Relaxed structures from a DFT study of an N dangling bond (backed by two Si and one Al) near the interface of Si3N4 on the polar faces of Al0.25Ga0.75N

They can include metastable forms and reference structures, such as a clean host or a free molecule. Learned potentials proposed many of the starting structures, and made any amorphous part.

A reaction's end (Al20Ga55H21N146Si50), relaxed in r2SCAN:
292
Lattice="11.4786 0 0 -0.4415 11.4701 0 -0.3003 -0.2072 23.7841" pbc="T T T"
H 7.269 10.321 0.018
N 10.196 1.202 0.474
N 0.041 6.633 0.54
N 9.173 4.41 0.68
N 6.989 1.982 0.781
N 3.831 2.717 0.834
N 0.749 3.523 0.838
N 6.089 5.029 0.767
N 2.124 8.9 0.836
N 10.561 9.683 0.816
N 4.303 11.081 0.776
N 1.634 0.418 0.942
N 3.1 5.807 0.943
N 8.302 7.372 0.917
N 5.242 8.044 0.907
N 7.466 10.425 1.003
Ga 8.74 2.499 1.241
Ga 10.139 7.859 1.328
Al 9.248 10.97 1.309
Ga 6.535 0.28 1.422
Ga 3.358 0.896 1.435
Al 0.403 1.68 1.353
Ga 5.687 3.19 1.396
Ga 10.95 4.874 1.399
Ga 7.834 5.574 1.444
Al 4.762 6.271 1.448
Ga 1.79 7.051 1.372
Al 0.838 10.19 1.409
Ga 2.578 4.099 1.455
Ga 6.985 8.634 1.539
Ga 3.9 9.332 1.492
N 9.226 10.939 3.228
N 0.357 1.756 3.269
N 8.789 2.516 3.25
N 10.964 4.847 3.31
N 10.102 7.844 3.288
N 0.86 10.077 3.32
N 6.526 0.208 3.369
N 3.489 0.956 3.382
N 5.661 3.322 3.355
N 2.575 4.058 3.402
N 7.824 5.548 3.366
N 4.823 6.33 3.369
N 1.735 7.114 3.369
N 6.947 8.614 3.447
N 3.896 9.321 3.418
Ga 1.683 0.446 3.917
Ga 10.096 1.243 3.939
Ga 6.996 2.015 3.93
Ga 9.201 4.287 3.95
Al 3.041 5.83 3.923
Ga 10.546 9.65 3.927
Ga 3.901 2.755 3.986
Ga 0.803 3.519 3.964
Al 6.086 5.058 3.972
Ga -0.034 6.61 3.989
Ga 8.331 7.344 3.974
Al 5.215 8.079 4.011
Al 2.135 8.857 3.994
Ga 7.454 10.436 3.966
Ga 4.343 11.145 4.032
N 2.997 5.845 5.848
N 1.692 0.461 5.89
N 10.096 1.228 5.892
N 6.987 1.959 5.901
N 3.894 2.751 5.928
N 0.774 3.545 5.919
N 9.252 4.301 5.9
N 6.105 5.044 5.857
N -0.032 6.559 5.94
N 8.335 7.361 5.91
N 5.19 8.13 5.891
N 2.163 8.853 5.896
N 10.535 9.652 5.879
N 7.421 10.456 5.918
N 4.368 11.13 5.983
Al 6.546 0.214 6.53
Ga 8.761 2.5 6.512
Ga 5.668 3.26 6.533
Ga 2.568 4.052 6.522
Al 10.982 4.803 6.521
Ga 7.872 5.558 6.496
Ga 4.773 6.321 6.517
Al 1.72 7.096 6.491
Ga 10.112 7.874 6.531
Ga 6.976 8.644 6.503
Al 3.892 9.366 6.523
Ga 0.83 10.146 6.548
Ga 9.21 10.917 6.541
Ga 3.452 0.965 6.562
Ga 0.384 1.738 6.557
N 6.536 0.216 8.434
N 10.991 4.791 8.417
N 7.826 5.554 8.432
N 1.726 7.096 8.381
N 6.944 8.626 8.447
N 3.921 9.329 8.412
N 3.421 1.002 8.525
N 0.417 1.7 8.529
N 8.757 2.502 8.454
N 5.63 3.284 8.491
N 2.611 4.007 8.484
N 4.827 6.316 8.476
N 10.106 7.911 8.472
N 0.846 10.192 8.522
N 9.211 10.915 8.493
Ga 9.199 4.312 9.029
Ga -0.039 6.603 9.027
Ga 8.314 7.36 9.014
Al 5.221 8.091 9.029
Ga 10.087 1.236 9.11
Ga 6.98 1.998 9.092
Al 3.898 2.757 9.103
Ga 0.841 3.517 9.133
Al 6.106 5.033 9.05
Ga 3.02 5.815 9.09
Ga 2.153 8.858 9.113
Ga 7.427 10.408 9.084
Ga 4.308 11.135 9.065
Al 1.718 0.454 9.169
Ga 10.559 9.693 9.19
N 6.128 5.002 10.944
N -0.018 6.643 10.949
N 8.343 7.381 10.923
N 5.21 8.088 10.916
N 3.902 2.765 11.003
N 9.193 4.313 10.952
N 2.964 5.842 11.038
N 7.43 10.411 11.045
N 4.262 11.049 11.006
N 1.687 0.454 11.095
N 10.068 1.296 11.055
N 7.038 1.981 11.064
N 0.817 3.495 11.133
N 2.179 8.806 11.081
N 10.558 9.755 11.209
Ga 10.966 4.867 11.527
Ga 6.464 0.167 11.59
Al 8.785 2.579 11.58
Ga 5.669 3.23 11.631
Ga 7.86 5.621 11.583
Ga 4.782 6.273 11.557
Ga 10.098 7.901 11.603
Ga 6.982 8.597 11.563
Al 3.927 9.268 11.607
Ga 3.475 0.969 11.712
Al 0.351 1.707 11.655
Al 1.669 7.071 11.677
Ga 2.603 4.058 11.784
Ga 9.13 11.025 11.757
Ga 0.942 10.117 11.87
H 0.226 1.509 13.233
H 3.724 1.126 13.29
N 6.092 0.008 13.422
N 8.94 2.946 13.387
N 10.791 5.202 13.454
N 8.072 5.772 13.499
N 5.005 6.112 13.455
N 1.392 7.152 13.549
N 9.99 7.819 13.496
N 6.977 8.284 13.451
N 4.056 8.695 13.557
N 5.574 3.144 13.727
N 2.951 4.277 13.658
N 9.02 -0.003 13.803
N 1.572 9.832 13.816
H 6.547 3.394 13.943
H -0.018 4.535 13.873
Si 9.145 4.567 13.936
Si 8.393 7.417 14.007
Si 5.487 7.62 14.044
H 4.259 9.629 13.951
Si -0.215 6.842 14.117
Si 4.554 4.658 14.212
H 0.442 2.651 14.295
Si 2.381 8.345 14.317
Si 5.601 1.344 14.447
H 9.318 10.972 14.355
Si 6.955 11.184 14.485
Si 8.836 1.722 14.567
N 0.549 3.39 15.004
N 7.257 1.386 15.145
Si 2.171 3.9 15.12
Si 0.893 10.605 15.11
N 1.522 0.807 15.377
N 10.667 10.649 15.533
N 9.2 4.322 15.604
N 3.368 2.74 15.709
N 8.462 7.858 15.715
N 4.655 0.465 15.771
N 10.092 1.838 15.77
N 5.686 7.656 15.756
N 6.586 10.178 15.79
N 4.707 4.838 15.945
N -0.385 6.794 15.87
Si 10.614 3.459 16.029
N 2.804 8.047 16.007
Si -0.104 0.809 16.137
Si 3.02 1.179 16.144
H 9.04 5.116 16.21
N 1.948 5.255 16.247
Si 7.033 8.59 16.297
Si 4.368 7.93 16.749
Si 4.537 3.347 16.84
Si 9.803 7.586 16.75
N 1.281 10.024 16.752
Si 5.266 10.865 16.779
H 6.424 2.07 16.927
Si 0.498 5.753 17.006
Si 3.441 5.396 17.054
Si -0.37 10.2 17.153
N 4.241 9.577 17.387
N 11.072 4.21 17.47
Si 2.505 9.166 17.454
N 5.696 2.369 17.582
H 6.809 6.046 17.694
N 2.592 1.353 17.792
N 10.296 8.918 17.796
N -0.148 0.317 17.863
N 9.396 6.435 17.943
N 6.852 0.123 18.033
N 4.052 6.703 17.954
N 7.081 8.768 18.01
N 3.491 4.007 18.055
H 2.031 0.619 18.196
N 0.604 6.748 18.444
H 8.746 2.139 18.499
Si 7.926 5.993 18.65
Si 7.369 10.361 18.737
Si 2.667 2.735 18.794
Si 10.06 3.887 18.909
Si 5.915 1.28 19.011
N 9.64 2.206 18.982
N 8.353 4.429 19.198
Si 10.566 6.513 19.227
N 2.105 8.85 19.192
Si 10.358 0.685 19.278
N 8.975 10.672 19.364
Si 10.108 9.297 19.499
Si 6.499 8.126 19.574
Si 4.271 6.28 19.676
N 4.976 -0.059 19.812
N 1.292 3.029 19.823
Si 1.603 7.269 19.796
N 10.927 4.979 19.935
N 3.805 2.308 19.985
N 5.423 4.906 20.02
N 2.562 5.861 20.132
N 7.497 6.863 20.104
N 4.891 7.925 20.127
N 6.396 2.48 20.233
N 9.899 7.771 20.174
N 6.637 9.755 20.176
Si 7.108 4.047 20.296
N 2.139 0.321 20.367
Si 1.715 10.065 20.437
Si 1.122 4.655 20.471
N -0.03 9.89 20.455
Si 4.891 3.374 20.613
Si 3.771 0.745 20.652
Si 4.779 9.739 20.659
Si 1.124 1.598 20.91
N 10.984 0.937 20.999
H -0.39 10.704 20.97
Si 8.694 7.375 21.325
N 0.704 7.371 21.418
H 0.163 8.235 21.377
N 3.136 9.879 21.532
Si 7.259 10.096 21.774
N 8.364 0.285 22.015
N 7.346 4.324 22.036
N 0.773 4.831 22.185
N 9.545 6.032 22.218
N 8.206 8.749 22.178
N 4.069 0.944 22.332
N 4.506 3.651 22.27
N 5.529 10.15 22.264
H 7.56 0.83 22.351
Si 9.804 1.259 22.374
N 1.665 2.298 22.396
N 10.106 3.039 22.379
H 5.471 6.145 22.396
Si -0.163 6.244 22.502
Si 8.956 4.407 22.689
Si 5.763 4.754 22.798
Si 4.047 10.83 22.811
Si 3.42 2.416 22.898
Si 0.368 3.352 22.898
H 1.9 8.672 23.599
H 10.208 9.452 23.576
H 7.945 7.324 23.69
H 4.971 7.895 23.67

A reaction's end (Al20Ga55H21N146Si50), relaxed in r2SCAN:
292
Lattice="11.4786 0 0 -0.4415 11.4701 0 -0.3003 -0.2072 23.7841" pbc="T T T"
H 7.279 10.32 0.019
N 10.196 1.202 0.476
N 0.041 6.632 0.54
N 9.173 4.409 0.681
N 6.989 1.982 0.783
N 3.83 2.716 0.836
N 0.748 3.523 0.839
N 6.088 5.027 0.769
N 2.125 8.9 0.838
N 10.562 9.683 0.819
N 4.302 11.081 0.777
N 1.635 0.418 0.945
N 3.101 5.806 0.945
N 8.303 7.372 0.918
N 5.243 8.043 0.908
N 7.468 10.425 1.005
Ga 8.741 2.498 1.242
Ga 10.14 7.859 1.328
Al 9.25 10.97 1.312
Ga 6.535 0.279 1.422
Ga 3.359 0.895 1.438
Al 0.404 1.68 1.354
Ga 5.687 3.189 1.398
Ga 10.95 4.874 1.399
Ga 7.834 5.573 1.444
Al 4.763 6.27 1.448
Ga 1.791 7.05 1.371
Al 0.84 10.19 1.411
Ga 2.578 4.098 1.456
Ga 6.986 8.634 1.54
Ga 3.901 9.332 1.494
N 9.229 10.939 3.232
N 0.36 1.756 3.272
N 8.791 2.515 3.253
N 10.966 4.846 3.311
N 10.105 7.843 3.288
N 0.863 10.078 3.322
N 6.528 0.207 3.371
N 3.493 0.955 3.385
N 5.663 3.32 3.358
N 2.578 4.056 3.405
N 7.826 5.547 3.367
N 4.826 6.329 3.37
N 1.737 7.113 3.369
N 6.949 8.614 3.449
N 3.898 9.322 3.419
Ga 1.686 0.446 3.921
Ga 10.1 1.243 3.942
Ga 6.999 2.013 3.933
Al 3.043 5.829 3.923
Ga 10.549 9.65 3.927
Ga 3.903 2.754 3.991
Ga 0.807 3.519 3.967
Ga 9.204 4.286 3.951
Al 6.089 5.056 3.973
Ga -0.031 6.61 3.989
Ga 8.335 7.343 3.972
Al 5.217 8.079 4.011
Al 2.139 8.857 3.995
Ga 7.457 10.436 3.968
Ga 4.346 11.144 4.035
N 3.001 5.843 5.848
N 1.699 0.462 5.896
N 10.102 1.229 5.896
N 6.991 1.956 5.907
N 3.898 2.749 5.936
N 0.78 3.544 5.923
N 9.257 4.299 5.901
N 6.11 5.041 5.858
N -0.027 6.558 5.939
N 8.341 7.36 5.908
N 5.194 8.13 5.891
N 2.167 8.853 5.897
N 10.541 9.652 5.879
N 7.425 10.457 5.922
N 4.373 11.13 5.988
Al 6.549 0.212 6.537
Ga 8.765 2.499 6.514
Ga 5.673 3.259 6.536
Ga 2.574 4.053 6.528
Al 10.988 4.803 6.522
Ga 7.877 5.558 6.494
Ga 4.776 6.319 6.516
Al 1.725 7.095 6.492
Ga 10.118 7.873 6.529
Ga 6.981 8.641 6.498
Al 3.897 9.365 6.524
Ga 9.217 10.916 6.54
Ga 3.459 0.962 6.571
Ga 0.391 1.739 6.561
Ga 0.836 10.146 6.551
N 6.539 0.212 8.449
N 11 4.791 8.418
N 7.833 5.554 8.429
N 1.733 7.095 8.379
N 6.952 8.623 8.44
N 3.927 9.329 8.413
N 3.433 0.997 8.542
N 0.426 1.701 8.535
N 8.762 2.502 8.46
N 5.637 3.281 8.497
N 2.619 4.006 8.491
N 4.832 6.313 8.47
N 10.114 7.911 8.47
N 0.853 10.197 8.523
N 9.22 10.914 8.492
Ga 9.207 4.317 9.027
Al 6.113 5.035 9.049
Ga -0.03 6.605 9.031
Ga 8.322 7.359 9.013
Al 5.228 8.087 9.027
Ga 10.096 1.235 9.109
Ga 6.986 1.999 9.092
Al 3.905 2.757 9.11
Ga 0.848 3.521 9.139
Ga 3.028 5.819 9.099
Ga 2.158 8.856 9.117
Ga 7.439 10.399 9.073
Ga 4.311 11.118 9.083
Al 1.725 0.454 9.178
Ga 10.569 9.69 9.188
N 9.202 4.316 10.947
N 6.138 4.998 10.937
N 8.352 7.383 10.919
N 5.224 8.079 10.899
N 3.912 2.764 11.016
N 2.974 5.846 11.045
N -0.01 6.646 10.95
N 7.444 10.406 11.041
N 4.28 11.029 11.046
N 1.708 0.463 11.115
N 10.078 1.295 11.055
N 7.045 1.974 11.085
N 0.824 3.5 11.139
N 2.173 8.809 11.066
N 10.569 9.757 11.204
Ga 6.491 0.164 11.532
Ga 10.973 4.877 11.533
Al 8.803 2.587 11.574
Ga 5.678 3.245 11.638
Ga 7.865 5.624 11.581
Ga 4.793 6.278 11.578
Ga 10.105 7.902 11.608
Ga 6.982 8.584 11.563
Ga 3.498 0.971 11.699
Al 0.36 1.714 11.662
Al 1.677 7.081 11.696
Al 3.918 9.203 11.67
Ga 9.148 11.017 11.738
Ga 2.607 4.071 11.792
Ga 0.955 10.113 11.883
H 0.221 1.509 13.236
H 3.908 1.168 13.319
N 6.073 -0.062 13.448
N 8.955 2.96 13.375
N 10.796 5.218 13.456
N 8.08 5.781 13.489
N 5.083 6.078 13.455
N 9.977 7.835 13.499
N 6.96 8.306 13.451
N 4.027 8.612 13.486
H 4.94 10.648 13.489
N 1.382 7.185 13.553
N 5.58 3.142 13.731
N 2.961 4.279 13.663
N 9.017 -0.004 13.805
N 1.573 9.858 13.794
H -0.01 4.558 13.876
Si 9.154 4.584 13.931
H 6.551 3.389 13.953
Si 8.373 7.429 14.002
Si 5.417 7.662 14.015
Si -0.212 6.871 14.118
Si 4.568 4.67 14.214
H 0.439 2.656 14.292
Si 2.462 8.378 14.264
H 9.333 10.969 14.341
Si 5.517 1.376 14.456
Si 8.84 1.732 14.538
Si 6.99 11.169 14.538
N 7.229 1.378 15.043
N 0.548 3.389 15.005
Si 2.171 3.902 15.12
Si 0.886 10.602 15.095
N 1.511 0.809 15.373
N 10.655 10.651 15.523
N 9.192 4.323 15.598
N 3.373 2.728 15.703
N 5.667 7.662 15.742
N 8.449 7.854 15.715
N 4.646 0.456 15.773
N 10.076 1.839 15.76
N 6.584 10.176 15.814
N -0.396 6.796 15.87
Si 10.607 3.462 16.024
N 4.703 4.833 15.95
N 2.8 8.053 15.999
Si -0.116 0.81 16.129
Si 3.001 1.174 16.15
H 9.033 5.117 16.205
N 1.943 5.252 16.247
Si 7.014 8.567 16.298
Si 9.793 7.584 16.748
Si 4.357 7.935 16.738
N 1.271 10.029 16.741
Si 4.529 3.347 16.843
Si 5.249 10.856 16.794
H 6.42 2.072 16.936
Si 0.492 5.758 17
Si 3.437 5.4 17.053
Si -0.379 10.199 17.143
Si 2.493 9.159 17.434
N 4.231 9.579 17.399
N 11.064 4.21 17.467
N 5.688 2.367 17.584
H 6.8 6.046 17.695
N 2.579 1.354 17.795
N 10.287 8.919 17.791
N -0.161 0.318 17.854
N 9.388 6.435 17.943
N 6.846 0.125 18.033
N 4.048 6.706 17.953
N 7.07 8.761 18.012
N 3.482 4.005 18.053
H 2.013 0.621 18.197
N 0.597 6.747 18.442
H 8.725 2.143 18.53
Si 7.919 5.992 18.65
Si 7.363 10.357 18.735
Si 2.66 2.736 18.797
Si 10.054 3.888 18.906
Si 5.909 1.278 19.017
N 9.634 2.207 18.981
N 8.345 4.428 19.197
Si 10.559 6.512 19.224
N 2.095 8.85 19.184
Si 10.351 0.684 19.274
N 8.968 10.671 19.361
Si 10.102 9.297 19.494
Si 6.491 8.123 19.576
Si 4.264 6.281 19.674
N 4.972 -0.059 19.814
N 1.286 3.029 19.825
Si 1.597 7.27 19.791
N 10.92 4.979 19.933
N 3.801 2.306 19.983
N 5.416 4.905 20.02
N 2.555 5.861 20.129
N 7.49 6.861 20.106
N 4.884 7.924 20.132
N 6.392 2.48 20.234
N 9.893 7.772 20.171
N 6.631 9.754 20.175
Si 7.102 4.049 20.297
N 2.133 0.32 20.365
N -0.036 9.891 20.449
Si 1.709 10.064 20.429
Si 1.115 4.657 20.469
Si 4.885 3.374 20.614
Si 3.765 0.743 20.654
Si 4.773 9.736 20.659
Si 1.118 1.597 20.91
N 10.978 0.936 20.998
H -0.397 10.702 20.968
Si 8.689 7.375 21.324
N 0.699 7.371 21.416
H 0.156 8.235 21.375
N 3.13 9.88 21.529
Si 7.253 10.095 21.773
N 8.36 0.285 22.017
N 7.343 4.324 22.037
N 0.768 4.831 22.184
N 9.542 6.032 22.219
N 8.2 8.749 22.178
N 4.064 0.943 22.333
N 4.502 3.65 22.272
N 5.523 10.148 22.263
H 7.557 0.829 22.355
Si 9.801 1.258 22.373
N 1.661 2.297 22.397
N 10.103 3.038 22.38
H 5.467 6.143 22.398
Si -0.167 6.245 22.501
Si 8.953 4.407 22.689
Si 5.76 4.753 22.799
Si 4.043 10.829 22.811
Si 3.417 2.414 22.899
Si 0.365 3.352 22.899
H 1.9 8.673 23.6
H 10.21 9.454 23.578
H 7.945 7.323 23.691
H 4.972 7.895 23.671

A reaction's end (Al20Ga55H21N146Si50), relaxed in HSE06:
292
Lattice="11.4786 0 0 -0.4415 11.4701 0 -0.3003 -0.2072 23.7841" pbc="T T T"
H 7.295 10.318 0.021
N 10.198 1.203 0.474
N 0.039 6.633 0.534
N 9.174 4.411 0.678
N 6.992 1.982 0.801
N 3.832 2.716 0.832
N 0.751 3.525 0.836
N 6.089 5.028 0.765
N 2.123 8.902 0.847
N 10.563 9.684 0.829
N 4.305 11.077 0.77
N 8.305 7.374 0.92
N 5.244 8.043 0.916
N 1.636 0.418 0.958
N 3.1 5.808 0.963
N 7.471 10.422 1.007
Ga 8.744 2.5 1.244
Ga 10.14 7.86 1.334
Al 9.252 10.972 1.32
Ga 6.538 0.276 1.423
Ga 3.363 0.895 1.435
Al 0.405 1.681 1.356
Ga 5.687 3.193 1.397
Ga 10.952 4.874 1.394
Ga 7.834 5.575 1.442
Ga 1.787 7.053 1.375
Al 0.839 10.191 1.425
Ga 2.579 4.096 1.457
Al 4.764 6.27 1.455
Ga 6.988 8.633 1.545
Ga 3.901 9.331 1.496
N 9.227 10.939 3.237
N 0.358 1.758 3.273
N 8.792 2.517 3.253
N 10.964 4.848 3.307
N 10.102 7.842 3.294
N 0.861 10.077 3.331
N 6.527 0.206 3.371
N 3.494 0.956 3.382
N 5.661 3.323 3.356
N 2.575 4.056 3.404
N 7.826 5.548 3.366
N 4.827 6.33 3.375
N 1.732 7.114 3.372
N 3.897 9.322 3.421
N 6.949 8.614 3.453
Ga 1.687 0.448 3.916
Ga 10.098 1.244 3.942
Ga 6.998 2.014 3.927
Al 3.041 5.83 3.919
Ga 10.546 9.648 3.932
Ga 3.903 2.756 3.988
Ga 0.803 3.522 3.964
Ga 9.203 4.288 3.95
Al 6.088 5.057 3.975
Ga -0.033 6.609 3.993
Ga 8.331 7.343 3.978
Al 5.216 8.08 4.015
Al 2.139 8.855 3.998
Ga 7.453 10.436 3.97
Ga 4.345 11.144 4.035
N 2.999 5.843 5.848
N 1.694 0.461 5.891
N 10.097 1.228 5.894
N 6.988 1.958 5.9
N 3.895 2.751 5.93
N 0.774 3.544 5.92
N 9.252 4.3 5.901
N 6.107 5.043 5.86
N -0.032 6.559 5.942
N 8.335 7.36 5.914
N 5.192 8.129 5.894
N 2.164 8.852 5.899
N 10.535 9.651 5.883
N 7.423 10.455 5.922
N 4.369 11.13 5.986
Al 6.548 0.213 6.532
Ga 8.762 2.499 6.512
Ga 5.668 3.258 6.533
Ga 2.569 4.052 6.521
Al 10.983 4.801 6.523
Ga 7.874 5.558 6.498
Ga 4.774 6.32 6.515
Al 1.722 7.094 6.491
Ga 10.113 7.873 6.534
Ga 6.976 8.644 6.505
Al 3.895 9.365 6.524
Ga 0.832 10.147 6.548
Ga 9.211 10.917 6.544
Ga 3.453 0.964 6.563
Ga 0.385 1.738 6.556
N 6.537 0.215 8.436
N 10.991 4.789 8.419
N 7.827 5.552 8.434
N 1.726 7.094 8.381
N 6.946 8.625 8.45
N 3.922 9.328 8.414
N 3.423 1 8.526
N 0.417 1.7 8.527
N 8.757 2.501 8.454
N 5.631 3.283 8.491
N 2.611 4.007 8.482
N 4.826 6.314 8.475
N 10.105 7.91 8.475
N 0.846 10.19 8.52
N 9.211 10.914 8.495
Ga 9.199 4.309 9.029
Ga -0.039 6.602 9.026
Ga 8.313 7.358 9.017
Al 5.223 8.088 9.029
Ga 10.088 1.235 9.108
Ga 6.981 1.998 9.092
Al 3.897 2.757 9.102
Ga 0.843 3.515 9.13
Al 6.106 5.032 9.051
Ga 3.021 5.814 9.09
Ga 2.154 8.856 9.109
Ga 7.427 10.408 9.085
Ga 4.311 11.133 9.064
Al 1.717 0.453 9.166
Ga 10.559 9.692 9.191
N 6.127 4.999 10.945
N -0.019 6.64 10.949
N 8.341 7.379 10.925
N 5.21 8.083 10.917
N 3.902 2.764 11.002
N 9.195 4.312 10.953
N 2.964 5.841 11.038
N 7.43 10.409 11.049
N 4.265 11.045 11.005
N 1.686 0.45 11.09
N 10.068 1.294 11.052
N 7.037 1.979 11.062
N 0.819 3.496 11.127
N 2.177 8.805 11.077
N 10.556 9.753 11.21
Ga 10.967 4.864 11.526
Ga 6.464 0.166 11.594
Al 0.353 1.707 11.646
Al 8.786 2.578 11.577
Ga 5.668 3.227 11.629
Ga 7.86 5.618 11.582
Ga 4.782 6.27 11.558
Ga 10.096 7.898 11.604
Ga 6.982 8.593 11.565
Al 3.925 9.263 11.601
Ga 3.475 0.965 11.704
Al 1.667 7.071 11.676
Ga 2.603 4.057 11.782
Ga 9.13 11.026 11.754
Ga 0.941 10.116 11.866
H 0.237 1.507 13.225
H 3.709 1.12 13.288
N 6.096 0.024 13.427
N 8.942 2.944 13.383
N 10.795 5.197 13.454
N 8.075 5.765 13.496
N 5.008 6.101 13.456
N 1.386 7.156 13.549
N 9.985 7.81 13.496
N 6.974 8.273 13.452
N 4.052 8.685 13.555
N 5.57 3.138 13.733
N 2.947 4.278 13.66
N 9.02 0.004 13.809
N 1.569 9.832 13.816
H 6.54 3.393 13.947
H -0.019 4.533 13.877
Si 9.151 4.564 13.929
H 4.259 9.618 13.945
Si 8.389 7.407 14.008
Si 5.483 7.611 14.042
Si -0.221 6.838 14.115
Si 4.547 4.651 14.217
H 0.45 2.65 14.307
Si 2.377 8.346 14.314
H 9.317 10.983 14.361
Si 5.609 1.353 14.456
Si 6.955 11.195 14.49
Si 8.842 1.726 14.568
N 0.554 3.39 15.01
Si 2.173 3.907 15.126
Si 0.897 10.606 15.112
N 7.263 1.39 15.152
N 1.527 0.807 15.382
N 10.673 10.655 15.532
N 9.204 4.316 15.596
N 3.368 2.746 15.709
N 8.458 7.854 15.715
N 4.66 0.478 15.771
N 10.101 1.84 15.767
N 5.683 7.657 15.754
N 6.585 10.182 15.789
N 4.696 4.839 15.949
N -0.392 6.789 15.867
Si 10.617 3.46 16.026
N 2.803 8.049 16.006
Si -0.096 0.811 16.137
Si 3.024 1.185 16.145
H 9.039 5.106 16.204
N 1.941 5.256 16.254
Si 7.029 8.592 16.29
Si 9.8 7.584 16.749
Si 4.368 7.934 16.746
N 1.28 10.024 16.749
Si 4.53 3.349 16.844
Si 5.266 10.871 16.777
H 6.409 2.06 16.927
Si 0.486 5.753 17.006
Si 3.434 5.399 17.057
Si -0.37 10.202 17.151
Si 2.505 9.165 17.446
N 4.237 9.581 17.377
N 11.064 4.217 17.468
N 5.685 2.365 17.581
H 6.808 6.055 17.699
N 2.589 1.362 17.79
N 10.294 8.917 17.788
N -0.147 0.317 17.861
N 9.399 6.434 17.944
N 6.839 0.126 18.033
N 4.048 6.708 17.952
N 7.076 8.774 18.006
N 3.492 4.012 18.062
H 2.028 0.627 18.191
N 0.6 6.75 18.44
H 8.742 2.148 18.527
Si 7.928 5.998 18.652
Si 7.363 10.366 18.731
Si 2.672 2.736 18.798
Si 10.06 3.895 18.907
Si 5.901 1.286 19.011
N 9.649 2.214 18.979
N 8.354 4.435 19.202
Si 10.566 6.518 19.228
N 2.107 8.849 19.184
Si 10.362 0.689 19.276
N 8.973 10.677 19.353
Si 10.104 9.302 19.487
Si 6.498 8.13 19.569
Si 4.269 6.284 19.672
N 4.978 -0.059 19.812
N 1.299 3.036 19.827
Si 1.599 7.269 19.787
N 10.93 4.983 19.933
N 3.813 2.299 19.981
N 5.42 4.912 20.03
N 2.56 5.866 20.127
N 7.495 6.866 20.102
N 4.891 7.931 20.12
N 6.395 2.49 20.226
N 9.893 7.779 20.171
N 6.637 9.758 20.171
Si 7.102 4.061 20.296
N 2.136 0.324 20.36
N -0.028 9.894 20.437
Si 1.716 10.067 20.423
Si 1.124 4.663 20.469
Si 4.892 3.373 20.613
Si 3.769 0.737 20.655
Si 4.782 9.746 20.652
Si 1.127 1.604 20.907
N 10.987 0.939 20.999
H -0.386 10.706 20.953
Si 8.689 7.378 21.32
H 0.146 8.225 21.349
N 0.693 7.366 21.4
N 3.139 9.893 21.518
Si 7.26 10.094 21.768
N 8.373 0.278 22.021
N 7.345 4.327 22.035
N 0.771 4.831 22.183
N 9.542 6.032 22.213
N 8.197 8.745 22.177
H 7.568 0.827 22.338
N 4.065 0.943 22.333
N 4.506 3.645 22.269
N 5.529 10.152 22.254
Si 9.81 1.256 22.377
N 1.665 2.3 22.396
N 10.106 3.036 22.384
H 5.456 6.14 22.395
Si -0.17 6.241 22.493
Si 8.955 4.407 22.689
Si 5.76 4.752 22.793
Si 4.05 10.83 22.805
Si 3.419 2.414 22.895
Si 0.366 3.351 22.896
H 1.891 8.684 23.611
H 10.215 9.459 23.591
H 7.951 7.33 23.695
H 4.974 7.887 23.681
